Computed values

baddeleyite-type TiO2 in P21/c, (001) surface, 10.0 Å film; DFT (PBE); γ_surf 0.53 J/m²; vs experimental value: TiO2 (rutile, P42/mnm): mean surface energy 2.2 J/m² (surface enthalpy)
wolframite-type scandium orthotantalate in No. 13, (001) slab, 5.2-Å-thick slab; DFT (PBE); γ_surf 1.13 J/m²
InAlPSb in No. 156, (11-20) slab, 4.3-Å-thick slab; r2SCAN meta-GGA (remark: doubtful: it includes the strain energy of another functional's geometry); γ_surf 0.49 J/m²
GaVC2 in No. 160, (11-20) slab, 6.5-Å-thick slab; DFT (PBEsol); γ_surf 1.98 J/m²
OsSbS in No. 14, (001) slab, 11.6-Å-thick slab; DFT (PBEsol); γ_surf 1.41 J/m²
wurtzite CdTe in P63mc, (10-10) surface, 16.2 Å film; DFT (PBE); γ_surf 0.18 J/m²
Sc2CO in R-3m, (10-10) surface, 4.6 Å film; r2SCAN meta-GGA; γ_surf 2.77 J/m²
KCO2 in No. 55, (010) slab, 5.5-Å-thick slab; DFT (PBEsol) (remark: doubtful: it includes the strain energy of another functional's geometry); γ_surf 1.46 J/m²
beryllium in No. 194, (11-20) slab, 13.6-Å-thick slab; PET-OMAD-S (machine-learned potential); γ_surf 2.33 J/m²; vs experimental value: Be (hcp, P63/mmc): mean surface energy 1 J/m²
face-centered cubic titanium, (110) slab, 11.5-Å-thick slab; DFT (PBEsol); γ_surf 2.07 J/m²; vs experimental value: Ti (P63/mmc): mean surface energy 1.7 J/m²
InAlAsBi in R3m, (11-20) surface, 11.2 Å film; r2SCAN meta-GGA; γ_surf 0.50 J/m²
HfZrSi4 in Pmma, (100) surface, 3.7 Å film; PET-MAD-S 1.6 (machine-learned potential); γ_surf 1.63 J/m²
rutile MgF2 in P42/mnm, (001) surface, 6.2 Å film; SevenNet-0 (machine-learned potential); γ_surf 0.91 J/m²
SnGeO4 in I41md, (110) surface, 7.0 Å film; DFT (PBE); γ_surf 0.82 J/m²
rocksalt indium(III) phosphide, (001) slab, 5.5-Å-thick slab; DFT-LDA (remark: doubtful: it includes the strain energy of another functional's geometry); γ_surf 0.60 J/m²; vs experimental value: InP (F-43m): surface energy 0.86 J/m² ((110) face, fracture surface energy)
Ge3C in No. 156, (11-20) slab, 3.6-Å-thick slab; DFT (PBE) (remark: doubtful: it includes the strain energy of another functional's geometry); γ_surf 0.35 J/m²
BiSbSe3 in Pnma, (100) surface, 17.4 Å film; DFT (PBE) (remark: doubtful: the cell may not be fully relaxed); γ_surf 0.04 J/m²
rock-salt TiN in Fm-3m, (001) surface, 4.2 Å film; DFT (PBE); γ_surf 1.31 J/m²
NiAgCu4 in No. 8, (010) slab, 5.5-Å-thick slab; RPBE; γ_surf 1.43 J/m²
TiTaNbMo3 in Cmm2, (010) surface, 6.8 Å film; PET-OMat-S (machine-learned potential); γ_surf 2.30 J/m²
HfTiGeSi3 in C2, (100) surface, 8.6 Å film; DFT (PBE) (remark: doubtful: it includes the strain energy of another functional's geometry); γ_surf 1.60 J/m²
BaSn in No. 63, (001) slab, 18.9-Å-thick slab; DFT (PBE); γ_surf 0.47 J/m²
TaMo in No. 65, (100) slab, 8.0-Å-thick slab; PET-OMAD-S (machine-learned potential); γ_surf 3.35 J/m²
ordered Ta0.5Nb0.5P in No. 187, (11-20) slab, 6.6-Å-thick slab; MACE-MPA-0 (machine-learned potential); γ_surf 2.05 J/m²
Sc3InAlN5 in No. 107, (110) slab, 4.5-Å-thick slab; PET-MAD-S 1.6 (machine-learned potential); γ_surf 1.17 J/m²
CdCrTe2 in No. 160, (010) slab, 8.9-Å-thick slab; DFT (PBE) (remark: doubtful: it includes the strain energy of another functional's geometry); γ_surf 0.22 J/m²
TiFe in Pm-3m, (110) surface, 8.2 Å film; DFT (PBEsol) (remark: doubtful); γ_surf 2.88 J/m²
CuPt-ordered GaAs0.5Sb0.5, (11-20) slab, 10.6-Å-thick slab; DFT (PBE); γ_surf 0.44 J/m²
CoNiCu in No. 156, (11-20) slab, 6.3-Å-thick slab; EAM (force field); γ_surf 2.00 J/m²
zirconium oxide in No. 29, (100) slab, 7.9-Å-thick slab; vdW-DF-cx (remark: doubtful: it includes the strain energy of another functional's geometry); γ_surf 1.64 J/m²; vs experimental value: ZrO2 (monoclinic, P21/c): mean surface energy 3.4 J/m² (surface enthalpy, anhydrous surface, averaged over facets, calorimetry on nanoparticles)
zinc-blende GaSb in F-43m, (110) surface, 8.8 Å film; DFT (PBE); γ_surf 0.44 J/m²
ordered W0.5Mo0.5Si2 in No. 12, (100) slab, 12.1-Å-thick slab; DFT (PBEsol); γ_surf 2.61 J/m²